Computed values

DFT (r2SCAN) run on amorphous In-Ga-Zn-O (In:Ga:Zn = 2:1:2), In atom (neighbours O at 2.09, 2.12, 2.13, 2.21, 2.23 and 2.46 Å; nearest metal Zn at 2.88 Å; 5.36 Å from the defect) at an O vacancy holding one H (charge 0; as H on metal; the missing O was bonded to 2 In and 1 Ga; nearest metals Ga at 1.6 Å, In at 1.8 Å, In at 3.2 Å, Ga at 3.2 Å and Zn at 3.5 Å) (remark: not checked against measurements; a learned potential made the glass; this method's Ga and In couplings were 30 to 70% too small in two measured radicals; the isotropic part lacks core polarization; this form is never the stable one in HSE06) finished: isotropic ¹¹⁵In hyperfine coupling = 68.8 MHz, principal ¹¹⁵In hyperfine value (smallest in size) = 67.4 MHz, principal ¹¹⁵In hyperfine value (middle in size) = 67.5 MHz, principal ¹¹⁵In hyperfine value (largest in size) = 71.7 MHz
PBE0-D3(BJ) on r²SCAN+rVV10 geometries run on organosilicate glass (SiCOH) with one methyl group to each Si (modelled as Si22C22O33H66), reaction Si-CH3 + HCl → Si-Cl + CH4 of one molecule with one Si-CH3 bond, at one 1.84 Å bond picked for a low transition state, with the attacked Si bonded to 3 O and 1 C, and the leaving C to 3 H and 1 Si at angles of 111°, 111° and 112° to the bond (remark: the same calculation in r2SCAN+rVV10 missed its lab check on reaction energies; the glass is a bond-switching model) finished: reaction energy (from the free gas and the empty glass, with the by-product removed to the gas, negative if favourable) = -0.97 eV
r²SCAN+rVV10 run on 3-atom Ni cluster on a free-standing MoS2 monolayer with 1/16 of the top-layer S atoms removed, lowest-energy 3D or upright configuration finished: shortest Ni-Ni distance within the cluster = 2.20 Å, shortest distance to a surface S atom = 2.16 Å, net Bader charge on the cluster = 0.21 e, net Hirshfeld spin moment on the cluster = 2.3 μB, adhesion energy against the free cluster frozen in this shape (positive if bound) = 5.64 eV
transition-state theory on rev-vdW-DF2//r²SCAN+rVV10 run on clean Mo(110), tricarbonyl(cycloheptatriene)molybdenum adsorbed on a full inhibitor layer of butanethiol (bound by BuSH → C4H9S* + ½ H2; 5.9 per nm²), cell footprint 1.54 nm², gas pressure set to 10 Pa (remark: not checked against measurements; with estimated vibrations) finished: log10 of the equilibrium fractional coverage by the intact molecule, ignoring reactions (250 °C) = -11.0
RPBE//rev-vdW-DF2 run on bond-breaking step that turns adsorbed CH3NH2 into adsorbed CH2NH2 plus hydrogen adatom on Hf/N-terminated HfN(100) (remark: not checked against measurements; the program warned about an electronic state) finished: reaction energy (each species adsorbed separately) = -0.11 eV
harmonic transition-state theory on optB88-vdW//rev-vdW-DF2 run on reaction W(CH3NCH2)(N(CH3)2)* → W(N(CH3)2)* + CH3NCH2* on Si-terminated tetragonal WSi2(112) (remark: the same calculation in rev-vdW-DF2 missed its lab check on barriers; the surface itself rearranges; a much lower path may exist; an earlier saddle may be higher) finished: log10 of the backward rate constant in s⁻¹ (300 °C, per site at unit coverages) = 6.7
r²SCAN+rVV10 run on SOCl2 on trimethylsilylated α-cristobalite SiO2(101) (2.4 OSiMe3 and 2.4 OH per nm²), coverage 0.61 per nm², reacted: CH3SOCl2 (with CH3 from the surface, on Si) (remark: not checked against measurements; one of several forms of this termination; other products may be lower) finished: reactive adsorption energy from the gas (negative if exothermic) = -0.80 eV
RPBE run on adsorption of CO on Ta-terminated θ-TaN(0001) (bare), adsorbed as the whole molecule, 1.12 per square nanometre (remark: the same calculation in r2SCAN+rVV10 missed its lab check; the surface is metastable, as it has a lower form) finished: adsorption energy (negative if bound) = -2.23 eV